Calculated properties

Formula  Symmetry  Functional  Remark  Result
GeAs₂O₇  P1̄, triclinic  r²SCAN+rVV10, averaged at 300 K  -  direction-averaged hole mass 6.31 m_e
Ba₁₂SrO₂₀  I4mm, tetragonal  r²SCAN  -  V/N 18.1 Å^3/atom
InTl₃O₆  Ia3̄, cubic  r²SCAN  -  V/N 14.4 Å^3/atom
KLa4AsTe4  R-3m  r²SCAN  -  computed E_g 0.00 eV
Ir₄LaRbSi₄ (001)  P4/mmm, tetragonal  r²SCAN  -  specific surface energy 0.40 J/m²
Sc2Co3Ga  R-3m  r²SCAN  the magnetic order is undecided  total magnetic moment per atom 0.62 μB/atom
RbNbO3  P4mm  HSE  -  computed direct band gap 4.07 eV; computed E_g (with SOC) 3.07 eV
Sc₃AsS₃  Pm3̄m, cubic  r²SCAN+rVV10  -  total magnetic moment per atom 0.00 μB/atom